DFT results

gaseous aminotrimethylsilane (SiMe3(NH2)), Si atom (bonded to N and 3 C), molecule in vacuo
functional: all-electron r2SCAN ΔSCF on r2SCAN+rVV10 geometries
Si 2p3/2 BE shift from Si with 4 bonded H neighbors in SiH<sub>4</sub> vapor: -1.17 eV

amorphous SiO<sub>2</sub> with a surface OH density of 4.1 nm⁻², Si atom (in a molecule with no bond to the surface; bonded to O and 3 C) of intact adsorbed SiMe3(OH), at a coverage of 0.69/nm²
functional: r2SCAN ΔSCF on r2SCAN+rVV10 geometries
remark: not checked against measurements; one small patch, and a learned potential made the glass; the surface is metastable, as it has a lower form
core-level Si 2p3/2 binding-energy shift (relative to Si bonded to O and 3 C in gaseous SiMe3(OH)): -0.28 eV
initial-state part of the Si 2p3/2 shift (relative to Si bonded to O and 3 C in gaseous SiMe3(OH)): 0.43 eV
final-state (screening) part of the Si 2p3/2 shift (relative to Si bonded to O and 3 C in gaseous SiMe3(OH)): -0.71 eV

bare hexagonal La2O3(0001), Si atom (in Cl4Si2; bonded to 2 Cl and Si, and to O of the surface; one of 2 alike) of reacted Si2Cl6 (split into Cl4Si2 (on La and O) and 2 × Cl (on La)), coverage 0.83 per nm²
functional: r2SCAN ΔSCF on r2SCAN+rVV10 geometries
remark: not checked against measurements; other products may be lower; a little less sure, as it converged slowly
ΔE<sub>B</sub>(Si 2p3/2) relative to Si coordinated by 3 Cl and one Si in Si<sub>2</sub>Cl<sub>6</sub> gas: -2.50 eV
ΔBE_final-state(Si 2p3/2) vs. Si bonded to 3 Cl and Si in Si<sub>2</sub>Cl<sub>6</sub>(g): -0.96 eV

Ru(0001) fully covered with fcc-site H, Si atom (bonded to 2 H and 2 N, and to 2 Ru of the surface) of intact adsorbed SiH2(NHtBu)2, at a coverage of 0.63/nm²
functional: r2SCAN ΔSCF on r2SCAN+rVV10 geometries
remark: not checked against measurements; at best metastable, as a reacted form is lower
core-level Si 2p3/2 binding-energy shift (relative to Si bonded to 2 H and 2 N in gaseous SiH2(NHtBu)2, after adding the adsorbate-free surface's work function): -0.57 eV
initial-state part of the Si 2p3/2 shift (relative to Si bonded to 2 H and 2 N in gaseous SiH2(NHtBu)2, after adding the adsorbate-free surface's work function): 2.10 eV
final-state (screening) part of the Si 2p3/2 shift (relative to Si bonded to 2 H and 2 N in gaseous SiH2(NHtBu)2, after adding the adsorbate-free surface's work function): -2.67 eV

hydroxylated monoclinic ZrO2(001), with 7.5 bridging OH per nm², Si atom (in C3H9Si; bonded to 3 C, and to O of the surface) of the adsorbed product of the step O-H* + SiMe3(NMe2) → O-SiMe3* + HNMe2, coverage 0.93 per nm²
functional: r2SCAN ΔSCF on r2SCAN+rVV10 geometries
remark: not checked against measurements; the product may have lower forms
binding-energy shift ΔE<sub>B</sub> of the Si 2p3/2 level from that of Si bound to N and 3 C in gaseous (CH3)3SiN(CH3)2: -0.36 eV
initial-state contribution to the Si 2p3/2 core-level shift relative to Si bonded to N and 3 C in gaseous SiMe3(NMe2): 0.61 eV
final-state component of the Si 2p3/2 core-level shift (CLS) vs. Si bonded to N and 3 C in gas-phase Me3SiNMe2: -0.97 eV

bare zinc-blende ZnS(110), Si atom (in Cl3Si; bonded to 3 Cl, and to S of the surface) of reacted SiCl4 (split into Cl3Si (on S and Zn) and Cl (on Zn)), at a coverage of 0.82/nm²
functional: r2SCAN ΔSCF on r2SCAN+rVV10 geometries
remark: not checked against measurements; other products may be lower
Si 2p3/2 BE shift from Si with 4 bonded Cl neighbors in SiCl<sub>4</sub> vapor: -2.13 eV
initial-state Si 2p3/2 chemical shift referenced to Si bonded to 4 Cl atoms in the free SiCl<sub>4</sub> molecule: -0.64 eV
final-state contribution to the Si 2p3/2 core-level shift relative to Si bonded to 4 Cl in gas-phase SiCl<sub>4</sub>: -1.49 eV

H-capped Ge(111) with H bonded 1:1 to the top-layer Ge atoms, Si atom (in C3H9Si; bonded to 3 C, and to Ge of the surface) of the adsorbed product of the step Ge-H* + SiMe3(NMe2) → Ge-SiMe3* + HNMe2, at a coverage of 0.80/nm²
functional: HSE06 ΔSCF on r2SCAN+rVV10 geometries
remark: not checked against measurements; the product may have lower forms
binding-energy shift ΔE<sub>B</sub> of the Si 2p3/2 level from that of Si bound to N and 3 C in gaseous (CH3)3SiN(CH3)2: -1.32 eV

bare diamond(100), with symmetric dimers (2×1), Si atom (in Cl3Si; bonded to 3 Cl, and to C of the surface) of reacted SiCl4 (split into Cl3Si (on C) and Cl (on C)), coverage 0.99 per nm²
functional: r2SCAN ΔSCF on r2SCAN+rVV10 geometries
remark: not checked against measurements; other products may be lower
Si 2p3/2 BE shift from Si with 4 bonded Cl neighbors in SiCl<sub>4</sub> vapor: -1.81 eV
initial-state Si 2p3/2 chemical shift referenced to Si bonded to 4 Cl atoms in the free SiCl<sub>4</sub> molecule: -0.22 eV
final-state contribution to the Si 2p3/2 core-level shift relative to Si bonded to 4 Cl in gas-phase SiCl<sub>4</sub>: -1.59 eV